Simulation summary

crystal  space group  system  method  remark  result
RhSbSe4  -  As substituting for Se (next to 1 Rh and 2 Sb) in a sheet, 1 in 24  HISS  -  theoretical maximum bandgap in the neighbourhood of the Fermi energy 0.601 eV; largest atomic spin magnetic moment 0.143 μB
Sn7Fe2La3  P2/m, no. 10  Ba_La center (next to 4 Fe and 10 Sn), 1 of 6 replaced  GGA-PBEsol  -  substitution energy 0.7 eV
Mn2AsSb  P-6m2  (11-20) surface, 5.6 Å film  GGA-PBEsol  -  density of electronic states g(E) within roughly 0.2 eV on either side of the Fermi level 0.663 states/eV per atom; degree of spin polarisation around E_F 7.29 %; largest atomic spin magnetic moment 3.195 μB
Cu4Ag4PO5  C2, no. 5  widely separated impurity pair  GGA-PBEsol  doubtful: the reference from which the result counts may be unsound  pair interaction energy (negative = attractive) 0.199 eV
Pb2HgSr4  R-3m, no. 166  Sc_Sr center (7-fold site), 1 of 16 replaced  PBE0  -  largest atomic spin magnetic moment 0.175 μB
GaIn5P3Sb3  Pmm2  -  LAK  doubtful: it includes the strain energy of another functional's geometry  formation enthalpy -0.3 eV/atom
GaMg3Ca2  R-3m, no. 166  Zn_Ga center, 1 of 4 replaced  r²SCAN  -  substitution energy 0.4 eV
SrBa(111) surface  Fd-3m, no. 227  11.0 Å thick film  r2SCAN+SOC  -  surface formation energy 0.4 J/m^2